V-substituted 2H-MoTe<sub>2</sub> (P63/mmc, 2% of Mo replaced, N_V = 2.6×10²⁰ cm⁻³) (bulk layered crystal, periodic array of neutral dopants, at the undoped r2SCAN+rVV10 lattice, no spin-orbit coupling) was studied in LAK on r2SCAN+rVV10 geometries (remark: the same calculation in HSE06 missed its lab check), where its optical mass for E ∥ c in the rigid-band model of the undoped crystal at matched hole density equals 1.71 m0 and its m<sub>opt</sub>,⊥c of the pristine host under rigid-band hole doping to the same carrier concentration equals 0.971 m0.